HgRb2GeSe4 in I-4
functional: GGA-PBEsol
unit-cell parameter a: 7.741 Å
length of lattice vector c: 8.442 Å

TiSiO4 in P21/c, (010) surface, 8.8 Å film
functional: LDA+U
remark: doubtful: it includes the strain energy of another functional's geometry
surface formation energy: 1.48 J m-2

Cu2PdSc2(100) surface in P4/mbm, slab thickness = 13.7 Å
functional: HSE
remark: doubtful: it includes the strain energy of another functional's geometry
surface formation energy: 1.21 J m-2

CuAgScY, slab model of the (110) surface, slab thickness of about 10 Å
functional: r²SCAN
electron work function: 3.42 eV

Sn2Al2La3(100) surface in Immm, slab thickness = 11.0 Å
functional: r2SCAN+SOC
electron work function: 3.51 eV

MoPt2-type Pt2W(010) surface, slab thickness = 5.9 Å
functional: GGA-PBEsol
calculated energy band gap: 0.00 eV

Sn4GeSi3 in Amm2, Pb substituting for Ge, 1 in 4
functional: DFT-LDA
remark: doubtful: it includes the strain energy of another functional's geometry
substitution energy E_sub: 0.81 eV

Mg4La2IrRh in Amm2, Li substituting for Mg (next to 2 Ir, 5 La, 4 Mg and 1 Rh), 1 in 12
functional: SCAN+rVV10
remark: doubtful: it includes the strain energy of another functional's geometry
substitution energy E_sub: 0.46 eV

AlGa6N7 in R3m
functional: MGGAC
calculated largest energy gap near the Fermi level: 2.694 eV
calculated occupied-unoccupied gap: 2.694 eV

Ga3AlN3P in R3m, As substituting for N, 1 in 12
functional: r²SCAN
calculated occupied-unoccupied gap: 0.112 eV

Sn3Ca4GeN8 in R-3m, neutral calcium-site vacancy (site 1 of 2), 32-atom supercell, referenced to the pure elements
functional: DFT-LDA
remark: doubtful: it includes the strain energy of another functional's geometry
E_f: 5.63 eV

CuPdMg3(100) surface in Cmcm, slab thickness = 6.7 Å
functional: GGA-PBEsol
surface formation energy: 1.07 J m-2

TiMn2Se4(010) surface in Cm, slab thickness = 5.2 Å
functional: r²SCAN
average nearest-neighbour interatomic distance: 2.456 Å
slab thickness between the outermost nuclei: 6.153 Å
shortest nearest-neighbor distance: 2.358 Å

Ga2Fe3Mn3 in Pmmm, neutral iron-site vacancy (site 2 of 3), 32-atom supercell, referenced to the pure elements
functional: GGA-PBEsol
E_f: 1.91 eV

VTiO4(001) surface in Pmma, slab thickness = 9.4 Å
functional: GGA-PBEsol
N(E) within ~0.2 eV of EF: 0.480 states/eV per atom
spin polarization P close to the Fermi level: 93.12 %
largest atomic spin magnetic moment: 0.840 μB

ZrTiTa2Si8 in Amm2, neutral H interstitial, 36-atom cell
functional: SCAN+rVV10
N(E) within ~0.4 eV of EF: 0.394 states/eV per atom